First-principles data

[r²SCAN] (11-20)-oriented rhombohedral ordered CdTe0.8S0.2 surface [R3m, #160]: ionisation energy = 5.61 eV
[r²SCAN] (0 1 0)-oriented monoclinic C1 Ga3 N3 Si1 surface [Pm, #6]: ionisation energy = 4.82 eV
[r²SCAN] (0 0 1)-oriented orthorhombic Gd2 O4 Sr1 surface [Pnma, #62]: ionisation energy = 5.10 eV
[r²SCAN] (1 2 1)-oriented orthorhombic In1 O3 Y1 surface [Pnma, #62]: ionisation energy = 6.28 eV
[r2SCAN+rVV10] Ga3AsTeSe2 [Cm], (010) surface: ionisation energy = 5.42 eV
[r²SCAN] (1 0 0)-oriented zircon-type TbAsO4 surface (remark: 4f levels left out): ionisation energy = 7.77 eV
[r²SCAN] K3SbS4 [I-43m], (110) surface: ionisation energy = 4.24 eV
[r2SCAN+rVV10] BaIn2Sb4 [Pnma], (001) surface: ionisation energy = 3.38 eV
[r2SCAN+rVV10] BiAlTeO6 [P312], (0001) surface: ionisation energy = 5.49 eV
[r2SCAN+rVV10] (0 0 1)-oriented monoclinic Ge3 Se2 Te1 surface [C2/m, #12]: ionisation energy = 4.38 eV
[r²SCAN] ZnAlAsSe [R3m], (11-20) surface: ionisation energy = 5.78 eV
[r²SCAN] (1 2 0)-oriented monoclinic As1 Cu8 Ga7 O16 surface [C2/m, #12]: ionisation energy = 4.80 eV